{"formula": "baddeleyite (ZrO2)", "case": "Y_Zr–N_O pair, charge -1, spin 1/2, on the O site with 4 Zr at a mean 2.21 Å, about C1 symmetry, nucleus: Zr with 6 O at 2.07 to 2.25 Å and 1 N at 2.25 Å, 2.25 Å from the atom with the most spin", "xc": "PBEsol on HSE06 geometries", "remark": "this charge is never the stable one; the isotropic part is numerically unsure by about 3 MHz; the isotropic part lacks core polarization", "isotropic hyperfine parameter a for zirconium-91 [MHz]": 8.79}